MgCd2WN4 in I-42m, no. 121 by r²SCAN → mh* (harmonic average over directions) 2.409 m_0
Al2Se5 in C2/m, at 4.5 GPa by rVV10 → mh* (harmonic average over directions) 0.909 m_0
C30H36Br2N2O4 in P-1 by HSE06+D3 (remark: doubtful) → mh* (harmonic average over directions) 2.950 m_0
MgAg2ZrSe4 in I-4, no. 82, (001)-plane biaxial strain: +3.6% by r²SCAN → mh* (harmonic average over directions) 1.106 m_0, strain energy Es 6.681 meV atom⁻¹, average in-plane stress (σxx + σyy)/2 (tensile > 0) 1.079 GPa
BaCa2NP in P4/mmm by TASK → mh* (harmonic average over directions) 0.363 m_0
Cu2ZnCdGa2S6 in P1, -2.4% biaxial strain in the (001) plane by DFT-LDA → mh* (harmonic average over directions) 0.408 m_0
C6H6In2Cl2Se4 in P-1, at 1 GPa by rVV10 (remark: doubtful) → mh* (harmonic average over directions) 2.467 m_0
ZrTiPd2Si2 in P-4m2 by N12 → mh* (harmonic average over directions) 0.784 m_0, polycrystalline shear modulus in the Voigt-Reuss-Hill approximation 59.61 GPa, Hill-averaged Young's modulus 158.8 GPa, stiffness matrix element C11 251.0 GPa, stiffness matrix element C12 89.72 GPa
NaBeSb in P4/nmm, no. 129, with the lattice vectors of NaBeAs by r²SCAN → mh* (harmonic average over directions) 0.214 m_0
Rb2TeO2F4 in I4/m, no. 87 by GGA-PBEsol (remark: doubtful) → mh* (harmonic average over directions) 5.154 m_0
Cu2ScIn5P4S4 in I-42m, no. 121 by r²SCAN → mh* (harmonic average over directions) 1.151 m_0
PS3F in Pc, no. 7, +3.6% (100) biaxial strain, out-of-plane dimension fixed by r2SCAN+D3(BJ) → mh* (harmonic average over directions) 1.304 m_0, strain energy Es 3.695 meV atom⁻¹, average in-plane stress (σxx + σyy)/2 (tensile > 0) 0.824 GPa
Pb4CdS4Se in R3m, no. 160 by GGA-PBEsol → mh* (harmonic average over directions) 0.192 m_0
AsF4 in P1, no. 1 by rev-vdW-DF2 (remark: doubtful) → mh* (harmonic average over directions) 4.355 m_0
C3I3N3 in R-3c, no. 167, at p = 1.5 GPa by rVV10 (remark: doubtful) → mh* (harmonic average over directions) 1.248 m_0
Ba3As2S8 in P-3m1, no. 164, (0001)-plane biaxial strain: -1.5% by r²SCAN → mh* (harmonic average over directions) 0.709 m_0, median optical excitation energy 6.501 eV, strain energy Es 3.448 meV atom⁻¹, average in-plane stress (σxx + σyy)/2 (tensile > 0) -1.317 GPa
C2H6Hg2O6S2 in C2/c, no. 15, at p = 1.5 GPa by rVV10 (remark: doubtful) → mh* (harmonic average over directions) 2.049 m_0
CaPbSeS in P4mm by DFT-LDA → mh* (harmonic average over directions) 0.089 m_0
Al2Ge2O7 in C2/m, at 9 GPa by DFT-LDA (remark: doubtful) → mh* (harmonic average over directions) 1.849 m_0
TaO2 in I41/a, no. 88 by WC → mh* (harmonic average over directions) 2.039 m_0
TeSe3O in P1, no. 1 by GGA-PBEsol → mh* (harmonic average over directions) 0.741 m_0
K6Fe2O5 in Cm, no. 8, uniaxially strained by +1.6% along [001], zero transverse strain by GGA-PBEsol (remark: doubtful) → mh* (harmonic average over directions) 6.793 m_0
CsRb2Ag3As2 in R-3m, no. 166, (0001)-plane biaxial strain: -1.5% by LAK (remark: doubtful) → mh* (harmonic average over directions) 0.765 m_0
GeO2 in P21, no. 4 by DFT-LDA (remark: doubtful) → mh* (harmonic average over directions) 3.073 m_0